{"compound": "substitutional Cl at the O site in amorphous InGaZnO4", "system": "where the removed O had bonds to Ga (1.90 Å), Zn (2.13 Å) and In (2.18 and 2.25 Å)", "method": "DD-PBE0", "remark": "a learned potential made the glass; not checked against measurements; one site in one model; includes a lasting rearrangement of the glass", "reaction energy of filling the O vacancy (negative if favourable) (from ½Cl2, charge 0 when empty and +1 when filled, Fermi level at the conduction band minimum) [eV]": -1.83, "reaction energy of filling the O vacancy (negative if favourable) (from ½Cl2, charge +2 when empty and +1 when filled, Fermi level at the conduction band minimum) [eV]": -2.70}